Crystal	Space group	System	Functional	Remark	Result
baddeleyite-type HfO2	-	(C_O + Sn_Hf) complex, charge -1, spin 1/2, on the O site with 4 Hf at a mean 2.20 Å, about C1 symmetry, nucleus: Sn with 5 O at 2.05 to 2.34 Å and 1 C at 2.06 Å, part of the defect, 2.06 Å from the atom with the most spin	HSE06	this charge is never the stable one	net spin on the atom (in its Voronoi cell) -0.006 electrons; net s spin on the atom (in its PAW sphere) -0.013 electrons; net p spin on the atom (in its PAW sphere) -0.005 electrons; net d spin on the atom (in its PAW sphere) 0.006 electrons; net f spin on the atom (in its PAW sphere) 0.004 electrons
fluorinated anatase TiO2(101), with 10.3 F per nm²	-	reaction TiH* + 3 F* → Ti vacancy + TiHF3(g) at a top Ti atom (originally bonded to 4 O and 2 F), 1.16 nm² cell	RPBE//r²SCAN+rVV10	not checked against measurements; a state may be metastable	desorption energy of the etch product 1.56 eV
zircon-type HfSiO4	-	Co_Hf, charge -3, spin 1, about C2v symmetry, nucleus: Si with 4 O at 1.59 to 1.64 Å, 3.77 Å from the atom with the most spin, mean of 2 alike	HSE06	the isotropic part lacks core polarization	isotropic ²⁹Si hyperfine coupling a -0.83 MHz; axial ²⁹Si hyperfine coupling b (A∥ = a + 2b) -0.33 MHz
near-interface Ga vacancy, HfO2 on (0001) GaN	-	6.1 Å into the GaN from interface 1, the Ga face, (0001), of GaN against HfO2, at a site bonded to 4 N	TASK	one site in one model; the same calculation in HSE06 missed its lab check	effective correlation energy U (charge -1) 0.39 eV
Si	Fd-3m	Ru on Si's site at the 30° Shockley partial, Burgers vector 1/6⟨112⟩, line along ⟨110⟩, glide plane (111), core structure: glide set, with its core atoms paired along the line, one defect per 15.4 Å of line	r2SCAN	not checked against measurements	transition level above the bulk valence band (0/-1, at the core) 0.56 eV
single Zr adatom on the W(110) surface	-	-	r²SCAN+rVV10	-	distance to the nearest W atom (at its lowest site) 2.67 Å; height above the clean surface's outermost atom (at its lowest site) 2.12 Å; Bader charge (at its lowest site) 0.89 e; magnitude of its Hirshfeld spin moment (at its lowest site) 0.70 μB
CuI(110)	-	reaction Cu* + I* + CH4(g) → Cu vacancy + Cu(CH3)(g) + HI(g) at a top Cu atom (originally bonded to 3 I), 1.52 nm² cell	ωB97M-V//r²SCAN+rVV10	r2SCAN+rVV10 missed its lab check on which materials etch; includes a rearrangement of the surface; the vacancy's form may be peculiar to r2SCAN+rVV10	overall reaction energy per atom removed 5.94 eV
SiHI2 on the Si-terminated (112) surface of tetragonal MoSi2 bearing 4.0 N(CH3)2 species per nm²	-	1.24 nm² cell	r²SCAN+rVV10//rev-vdW-DF2	the same calculation in rev-vdW-DF2 missed its lab check on clean surfaces; the surface itself rearranges	formation energy (against HI(g), SiH4(g) and H2(g)) -1.61 eV
product complex of ScBr3 + Al(N(CH3)2)3 = Sc(N(CH3)2)Br2 + Al(N(CH3)2)2Br (gas-phase ligand exchange)	-	singlet	ωB97X-D3(BJ)	-	Al-Br distance (bond that the reaction forms) 2.29 Å; Al-Br Mayer bond order (bond that the reaction forms) 1.12
interstitial O near the interface of amorphous SiO2 on amorphous InGaZnO4 (model 2)	-	6.3 Å into the amorphous InGaZnO4 from interface 2, bonded to 1 Ga + 1 In + 1 Zn at charge +2, bonded to 1 Ga + 1 In + 1 Zn at charge -2	HSE06	one site in one model; the glass itself may hold the carrier; the defect moves or rebonds away from this site; not converged with the cell's size; its depth differs with its charge; this method missed its lab check; includes rebonding	mass-weighted displacement ΔQ between the charge states (0/-2) 22.6 amu^½ Å
splitting of Si3H8* into SiH3SiH2* and SiH3* on the silicon-terminated (110) face of Mo3Si already carrying 8.9 adsorbed chlorine atoms per square nanometer	-	1.35 nm² cell	harmonic transition-state theory on rev-vdW-DF2	this method missed its lab check on clean surfaces' barriers; the layer rearranges into a higher form than its reference, and a lower one may exist; DFT didn't follow the whole path	log10 of the forward rate constant in s⁻¹ (200 °C) -13.5; log10 of the forward rate constant in s⁻¹ (300 °C) -9.5; log10 of the forward rate constant in s⁻¹ (400 °C) -6.6; log10 of the backward rate constant in s⁻¹ (300 °C, per site at unit coverages) 5.9; log10 of the reaction probability per collision from the gas (300 °C, if the layer doesn't block it) -22.9
WO3 (amorphous)	-	one Ar atom, at one cell's lowest site, centred 3.17 Å from the nearest atom of the undisturbed glass, closest contact Ar to O 3.24 Å	PBE0-D3(BJ) on r²SCAN+rVV10 geometries	not checked against measurements; a learned potential made the glass; its cells are open ones, with large voids	solution energy (from the free gas, negative if bound) -0.26 eV
monoclinic (P21/c) Hf0.5Zr0.5O2 with Mg on 3.12% of the cation sites, compensating vacancies on 1.56% of the O sites and uncompensated vacancies on 1.56% of the O sites	-	stress-free, one quasi-random Zr16Hf15MgO62 cell	r²SCAN+rVV10	not checked against measurements	computed band gap (counting any defect levels) 2.00 eV
gas-phase reaction Al(Me-amd)3 → Al(Me-amd)2 + Me-amd	-	Me-amd: N,N'-dimethylacetamidinato	a collision-limit estimate on r²SCAN-D4//PBE0-D3(BJ)	not checked against measurements	log10 of an upper bound on the high-pressure rate constant in s⁻¹ (200 °C) -26.4; log10 of an upper bound on the high-pressure rate constant in s⁻¹ (300 °C) -18.1; log10 of an upper bound on the high-pressure rate constant in s⁻¹ (400 °C) -12.2
an intermediate of the gas-phase reaction Ru(C2H5)Cp(CO)2 + C6H5OH → Ru(OC6H5)Cp(CO)2 + C2H6	-	singlet, in which the incoming O or N is bound to a CO's carbon; second reactant: a molecular model of a phenolic hydroxyl; surface modeled: an oxidised carbon mask, or a resist	PBE0-D3(BJ)//ωB97X-D3(BJ)	not checked against measurements	enthalpy at 298 K relative to the separated reactants 65.6 kJ/mol
Pt2Si	I4/mmm	freestanding (101) thin film (t = 2.96 nm), 27 atomic layers, both faces Pt-terminated and cut 0.82 Å above the next Si layer	RPBE on rescaled r²SCAN geometries	-	density of states at the Fermi level 0.273 states/(eV atom)
amorphous In-Ga-Zn-O (In:Ga:Zn = 1:4:1)	-	O atom (neighbours Ga at 1.83 Å (which has 4 O), Ga at 1.97 Å (5 O), In at 2.16 Å (5 O); 3.82 Å from the defect) at an O vacancy (charge 0; the missing O was bonded to 1 Ga and 2 Zn; nearest metals Zn at 1.5 Å, Ga at 1.7 Å, Zn at 1.9 Å, Ga at 3.2 Å and In at 3.6 Å)	r²SCAN with half a core hole	such values missed their lab check; a learned potential made the glass; includes a lasting rearrangement of the glass	shift of the onset of the O K-edge absorption (relative to the same atom without the defect) -0.64 eV; shift of the centroid of the O K-edge absorption (relative to the same atom without the defect) -0.23 eV
amorphous SiO2 surface bearing 4.1 OH per square nanometre	-	etch step (*O)2Si(OH)2 + H2O(g) + H2O(g) → (*O)Si(OH)3 + *OH + H2O(g) (H2O breaking the Si-O back bond, with a second H2O as the proton's relay), at a site where one Si atom starts bonded to O at 1.60, O at 1.63, O at 1.64, O at 1.64 Å, 1.45 nm² cell	HSE06-D3(BJ)//r²SCAN+rVV10	r2SCAN+rVV10 missed its lab check on barriers; a higher saddle may lie on the way; one patch of a glass that a learned potential made; one site of one small amorphous model; the surface is metastable, as it has a lower form	reverse barrier (from the adsorbed products) 0.82 eV
Si0.5Ge0.5(100)-(2×1) with one H per dimer atom	-	etch step H(g) → H (on its neighbour Si), with the surface's Ge-Si parted (the first reaction of H• near the Ge-Si back bond of (*Si)2GeH2; once the site has reacted with 1 H2), near the site: one Si atom starts bonded to Si at 2.36, Ge at 2.38, Ge at 2.39, Ge at 2.40 Å, 1.22 nm² cell	HSE06-D3(BJ)//r²SCAN+rVV10 with a ωB97M-V cluster correction	not checked against measurements; one random arrangement of the alloy	reaction energy (from the separated reactants to the product) -1.00 eV
HfO2 (polar orthorhombic, No. 29) doped with Sc on 6.25% of cation sites and H on 3.12% of anion sites	-	stress-free, one quasi-random Hf30Sc2O62H2 cell, uniform polarization reversal through the tetragonal structure	r2SCAN	the same calculation in r2SCAN+rVV10 missed its lab check; real films switch at far lower fields	intrinsic coercive field from the path's steepest slope (forward) 17.9 MV/cm; intrinsic coercive field from the path's steepest slope (backward) 16.9 MV/cm
O-modified TiN(100) (N → 2 O, 1.4 per nm²), initially bare	-	recoil ejection of TiO from the surface, kick along the outward normal to the group TiO as a whole with ligands that it shared with its neighbours, which has 4 Ti-N and 4 O-Ti bonds to the surface and whose Ti lies 2.24 Å below the highest atom, 0.71 nm² cell at 0 K	RPBE on r²SCAN geometries	not checked against measurements	frozen-atom removal energy (to take neutral TiO far away with every atom frozen) 11.44 eV
PbZrO3	Pbam	Zn_Pb, on the 4g site with 4 O neighbours at a mean 2.50 Å	r²SCAN with HSE06 band edges	may be too deep; such peaks were too low in GaN	emission peak if radiative (hole capture at charge -2) 1.42 eV
pristine Ru(0001) slab	-	band of the scissor of CH2 bonded to C and three Ru (one mode per cell) at the reacting site before the step ZnEt* → Zn* + Et* (earlier: ZnEt2 dissociates at its bond to Et), 1.0 nm² cell	r²SCAN+rVV10	not checked against measurements	infrared intensity (per cell, field normal to the surface) 0.0 km/mol
pristine palladium (111) substrate	-	Cl atom (bonded to 3 Pd of the surface) of the adsorbed product of the step MoCl5 → MoCl4* + Cl*, coverage 0.95 per nm²	PBEsol ΔSCF on r²SCAN+rVV10 geometries	its lab check passed, but had no case like this; may be in another magnetic state; the product may have lower forms	core-level Cl 2p3/2 binding energy (from the Fermi level, calibrated to one measured line) 198.10 eV